Crystal  System  Theory  Remark  Result
polar Pca2₁ HfO₂ with cation-site fractions of 6.25% Sc and 6.25% Nb  stress-free, one quasi-random Hf28Sc2Nb2O64 cell, uniform polarization reversal through the tetragonal structure  LDA  not checked against measurements  energy barrier to polarisation reversal, ΔEb 75.7 meV per formula unit; energy difference between the reversed and initial states at fixed dopant positions -0.8 meV per formula unit; spontaneous polarisation along c, taken as half the switched charge 57.6 μC cm⁻²
polar orthorhombic (Pca21) ZrO2 with Gd on 6.25% of the cation sites and compensating vacancies on 1.56% of the O sites  (001) film at -3% biaxial strain, one quasi-random Zr30Gd2O63 cell, lowest unconstrained path found for polarization reversal in 32 formula units  PBEsol  not checked against measurements; the path passes a structure below both polar states  energy barrier to polarisation reversal, ΔEb 21.1 meV per formula unit